Computed values

| compound | space group | system | theory | remark | result |
|---|---|---|---|---|---|
| MoRh3Zn2(101) slab | P4/mmm, #123 | 5.4 Å thick film | WC | - | density of states N(E) averaged over approximately EF ± 0.2 eV 0.699 states/eV per atom |
| LaYPt2 | Amm2 | (010) surface, 3.8 Å film | DFT (PBEsol) | - | density of states N(E) averaged over approximately EF ± 0.2 eV 0.720 states/eV per atom |
| Au2SnBi | Pmmn | - | DFT (PBEsol) | - | density of states N(E) averaged over approximately EF ± 0.2 eV 0.406 states/eV per atom |
| ScCoTiSi2(010) slab | C2/m, #12 | 5.8 Å thick film | DFT (r2SCAN) | - | density of states N(E) averaged over approximately EF ± 0.2 eV 0.894 states/eV per atom |
| Cu3In2(0001) slab | P-3m1, #164 | 21.5 Å thick film | DFT (PBEsol) | doubtful | density of states N(E) averaged over approximately EF ± 0.2 eV 0.328 states/eV per atom |
| BaPt4Si4 | I4/m, #87 | - | r2SCAN+SOC | - | density of states N(E) averaged over approximately EF ± 0.2 eV 0.240 states/eV per atom |
| SrMgPt2Zn | I-4m2 | (100) surface, 8.3 Å film | DFT (PBEsol) | - | density of states N(E) averaged over approximately EF ± 0.2 eV 0.505 states/eV per atom |
| BaRhPdSb2 | P4/nmm | (100) surface, 4.7 Å film | DFT (PBEsol) | - | density of states N(E) averaged over approximately EF ± 0.2 eV 0.560 states/eV per atom |
| Pt4AgCu5 | P4/mmm, #123 | - | DFT (PBEsol) | - | density of states N(E) averaged over approximately EF ± 0.2 eV 0.702 states/eV per atom; Hill-averaged shear modulus GH 64.06 GPa; modulus of elasticity (Hill average) 173.9 GPa; C11 315.7 GPa; C12 137.3 GPa; C13 181.3 GPa |
| Zr4Ag3 | I4/mmm, #139 | - | v2-sregTM | - | density of states N(E) averaged over approximately EF ± 0.2 eV 0.583 states/eV per atom |
| Zr4RhGe(100) slab | I422, #97 | 13.1 Å thick film | hybrid DFT (HSE06) | - | density of states N(E) averaged over approximately EF ± 0.2 eV 0.759 states/eV per atom |
| K2N2F(010) slab | C2/m, #12 | 7.6 Å thick film | hybrid DFT (HSE06) | - | density of states N(E) averaged over approximately EF ± 0.2 eV 0.504 states/eV per atom |
| GeSeTe | P3m1, #156 | - | HSE06+D3(BJ) | - | density of states N(E) averaged over approximately EF ± 0.2 eV 0.390 states/eV per atom; mean Fermi velocity ⟨vF⟩ 6.860 10⁵ m/s |
| HfVGa(100) slab | P4/nmm, #129 | 3.7 Å thick film | DFT (PBEsol) | - | density of states N(E) averaged over approximately EF ± 0.2 eV 1.490 states/eV per atom |
| Hf3RuZn2 | P4/mmm | (110) surface, 9.1 Å film | DFT (PBEsol) | - | density of states N(E) averaged over approximately EF ± 0.2 eV 0.734 states/eV per atom |
| SrMg2Y(110) slab | P4/mmm, #123 | 5.6 Å thick film | r2SCAN+SOC | - | density of states N(E) averaged over approximately EF ± 0.2 eV 0.927 states/eV per atom |
| Ni2Cu(110) slab | C2/c, #15 | 10.7 Å thick film | DFT (r2SCAN) | - | density of states N(E) averaged over approximately EF ± 0.2 eV 1.069 states/eV per atom; spin polarization near the Fermi level -71.11 %; largest local magnetic moment (spin contribution) 0.855 μ_B |
| Y8IrZn2(100) slab | C2/m, #12 | 8.4 Å thick film | hybrid DFT (HSE06) | - | density of states N(E) averaged over approximately EF ± 0.2 eV 0.845 states/eV per atom |
| Ta3B2 | - | slab cut parallel to the (101) plane, ≈9 Å thick, Ta → Nb substitution at the outermost Ta sites | DFT (r2SCAN) | - | density of states N(E) averaged over approximately EF ± 0.2 eV 0.442 states/eV per atom |
| SrFeN2 | - | slab cut parallel to the (110) plane, slab thickness of about 9 Å, indexed in the ordered cell, N atoms nearest the surface replaced with As | hybrid DFT (HSE06) | - | density of states N(E) averaged over approximately EF ± 0.2 eV 0.356 states/eV per atom |
| MoRh2(100) slab | Pnma, #62 | 7.1 Å thick film | r2SCAN+D3(BJ) | - | density of states N(E) averaged over approximately EF ± 0.2 eV 1.096 states/eV per atom |
| Hf3VSe6Te2 | Pm, #6 | two-dimensional (2D) nanosheet, 1L | TASK | - | density of states N(E) averaged over approximately EF ± 0.2 eV 0.392 states/eV per atom; spin polarization near the Fermi level 69.60 %; largest local magnetic moment (spin contribution) 1.932 μ_B |
| SrPdAl3 | - | slab cut parallel to the (100) plane, ≈13 Å thick, Al → Mg substitution at the outermost Al sites | hybrid DFT (HSE06) | - | density of states N(E) averaged over approximately EF ± 0.2 eV 0.380 states/eV per atom |
| half-Heusler NiMnSb(110) slab | - | 8.2 Å thick film | DFT-LDA | - | density of states N(E) averaged over approximately EF ± 0.2 eV 0.461 states/eV per atom; spin polarization near the Fermi level 28.14 %; largest local magnetic moment (spin contribution) 3.904 μ_B |
| MoRuAl(110) slab | I4mm, #107 | 8.3 Å thick film | DFT (PBEsol) | - | density of states N(E) averaged over approximately EF ± 0.2 eV 0.594 states/eV per atom |
| GdAuSn(10-10) slab | P6_3mc, #186 | 4.0 Å thick film | hybrid DFT (HSE06) | - | density of states N(E) averaged over approximately EF ± 0.2 eV 0.504 states/eV per atom; spin polarization near the Fermi level -4.76 %; largest local magnetic moment (spin contribution) 7.279 μ_B |
| SrIr2CuGa4(11-20) slab | R-3m, #166 | 4.2 Å thick film | hybrid DFT (HSE06) | doubtful | density of states N(E) averaged over approximately EF ± 0.2 eV 0.277 states/eV per atom |
| La2Sb | P4/nmm | (101) surface, 16.4 Å film | HSE03 | - | density of states N(E) averaged over approximately EF ± 0.2 eV 1.055 states/eV per atom |
| Zr4Ru | I4/m | (101) surface, 12.1 Å film | optB88-vdW | - | density of states N(E) averaged over approximately EF ± 0.2 eV 1.119 states/eV per atom |
| Fe3Ga | - | slab cut parallel to the (10-10) plane, film thickness ~13 Å | BEEF-vdW | - | density of states N(E) averaged over approximately EF ± 0.2 eV 0.783 states/eV per atom; spin polarization near the Fermi level -34.86 %; largest local magnetic moment (spin contribution) 2.443 μ_B |
| ZrCu2Si2(100) slab | I4/mmm, #139 | 5.6 Å thick film | hybrid DFT (HSE06) | doubtful | density of states N(E) averaged over approximately EF ± 0.2 eV 0.213 states/eV per atom |
| VCrFeSi(110) slab | F-43m, #216 | 4.0 Å thick film | r2SCAN+SOC | doubtful | density of states N(E) averaged over approximately EF ± 0.2 eV 0.385 states/eV per atom; largest local magnetic moment (spin contribution) 2.919 μ_B; maximum absolute m_orb over all atomic sites 0.032 μ_B |